With HSE06, we obtain for a Si dangling bond (backed by two N and one O) with an added CH3 near the Si4O5N2/Si(001) interface (z = 1.9 Å into amorphous Si4O5N2, with z = 0 at interface 1) (remark: one site in one model; the site was built around H, so may be tight; a lower structure may be missing; not checked against measurements) a passivation reaction energy (negative if exothermic) exchanging atoms with graphite and H2 molecules (Fermi level at mid-gap of Si) of -1.95 eV and a passivation energy with CH4, releasing 1/2 H2 (negative if exothermic, Fermi level at Si midgap) of -0.58 eV.